DFT results

1. ErPt<sub>2</sub> deposited on 4H-SiC (0001): r2SCAN with HSE06 band edges (remark: this method failed its lab check; 4f levels left out) n-type Schottky barrier 1.60 eV, p-type Schottky barrier 1.53 eV
2. rhombohedral Ba<sub>3</sub>Nb<sub>2</sub>O<sub>8</sub> (0001)/orthorhombic Bi<sub>2</sub>TeO<sub>6</sub> (110) heterojunction: r2SCAN+rVV10 with HSE06 band edges valence band step from the substrate to the film -0.09 eV, conduction band step from the substrate to the film 3.14 eV
3. YNi on InGaP2(110): DFT-r2SCAN interfacial energy per unit area (γ<sub>int</sub>) -1.56 J/m^2
4. Cr3Ga on Si(001): r2SCAN with HSE06 band edges (remark: this method failed its lab check) n-type Schottky barrier 0.55 eV, p-type Schottky barrier 0.57 eV